| Compound | Space group | Functional | Remark | Highest Γ-point phonon frequency [cm⁻¹] |
|---|---|---|---|---|
| GaBP2 | R3m | GGA-PBE | without LO-TO splitting | 741 |
| tantalum tungsten molybdenum phosphide (TaWMo2P4) | Pmm2, No. 25 | PET-OMat-S (machine-learned potential) | without LO-TO splitting | 431 |